Computed values

1. bare Mo(110) surface, reaction [C6H13S]* + MoCl5 → Cl* + [C6H13S]MoCl4* at a full inhibitor layer of hexanethiol (bound by HexSH → C6H13S* + ½ H2; 5.9 per nm²), less one molecule per cell,, 1.54 nm² cell: r²SCAN+rVV10 (remark: the reference layer relaxed to a lower form) shorter of the two Mo-S distances involved in the reaction at the transition state 3.47 Å, reacting Mo-S distance at the transition state (longer of two) 3.58 Å, shorter of the two Mo-Cl distances involved in the reaction at the transition state 2.44 Å, reacting Mo-Cl distance at the transition state (longer of two) 2.78 Å
2. bare Cu(100), reaction [C4H9S]* + MoCl5 → Cl* + [C4H9S]MoCl4 at a full inhibitor layer of butanethiol (bound by BuSH → C4H9S* + ½ H2; 5.9 per nm²), less one molecule per cell,, 1.01 nm² cell: r²SCAN+rVV10 (remark: the reference layer relaxed to a lower form) dTS(Mo–S), reacting atoms 2.88 Å, dTS(Mo–Cl), reacting atoms 2.58 Å, dTS(Cl–Cu), reacting atoms 2.34 Å, dTS(S–Cu), reacting atoms 2.93 Å